Calculated properties

Q: What does LDA give for Cu7Ge [Fm-3m]?
A: The shear modulus is 52 GPa and the Young's modulus is 143 GPa.

Q: What does r2SCAN give for Chevrel-phase Mo6DySe8?
A: The shear modulus is 39 GPa and the Young's modulus is 102 GPa.

Q: What does r2SCAN+rVV10 give for KCl (potassium chloride)?
A: The shear modulus is 11 GPa and the Young's modulus is 28 GPa.
Experimentally, it has a shear modulus of 10 GPa and a Young's modulus of 24 GPa (single crystal, 298 K, forged).

Q: What does r2SCAN give for cubic GaWTi2 [Fm-3m]?
A: The shear modulus is 66 GPa and the Young's modulus is 175 GPa.

Task: estimate the r2SCAN result for TbNiGe2 [Immm].
Answer: shear modulus 66 GPa and Young's modulus 165 GPa

Task: estimate the r2SCAN result for CdZn4S5 [I-4].
Answer: shear modulus 31 GPa and Young's modulus 81 GPa

Task: estimate the r2SCAN result for LiPt3 [Pm-3m].
Answer: shear modulus 92 GPa and Young's modulus 240 GPa

Q: What does r2SCAN give for Cd2SnO4 [R-3]?
A: The shear modulus is 21 GPa and the Young's modulus is 59 GPa.

Q: What does r2SCAN give for monoclinic GaCaBaF7 [P2/c]?
A: The shear modulus is 28 GPa and the Young's modulus is 75 GPa.

Task: estimate the r2SCAN result for tetragonal Zn4Ir2Pr [P42/mnm].
Answer: shear modulus 23 GPa and Young's modulus 64 GPa

Task: estimate the r2SCAN result for monoclinic CuNi2Ca4C5 [C2/m].
Answer: shear modulus 34 GPa and Young's modulus 90 GPa

Q: What does r2SCAN give for La6Fe9Al5 [I4/mcm]?
A: The shear modulus is 30 GPa and the Young's modulus is 76 GPa.

Q: What does r2SCAN give for HgCd2Te3 [P3m1]?
A: The shear modulus is 14 GPa and the Young's modulus is 38 GPa.

Q: What does r2SCAN give for tetragonal Al4ZnNi [I41/amd]?
A: The shear modulus is 55 GPa and the Young's modulus is 139 GPa.

Task: estimate the r2SCAN+rVV10 result for hexagonal InY3N2 [P63/mmc].
Answer: shear modulus 72 GPa and Young's modulus 177 GPa

Q: What does PBEsol give for orthorhombic Pt2Ca3Ge3 [Cmcm]?
A: The shear modulus is 37 GPa and the Young's modulus is 96 GPa.